Simulation summary

the step AlH(CH3)2* → Al(CH3)2* + H* on Cp-precovered Al3Sc(111) (Al/Sc termination, 3.0 Cp nm⁻²) (supercell area of 2.03 nm²) was studied in rev-vdW-DF2 (remark: the surface itself rearranges; may include a further rebuilding of the surface), where its r(Al···H) of the scissile bond in the transition structure equals 2.22 Å, its ν‡ (magnitude of the imaginary frequency, fixed slab) equals 278 cm⁻¹, its Q_ads^TS (Bader, net) equals -0.99 e and its zero-point energy correction to the forward activation energy equals -0.07 eV.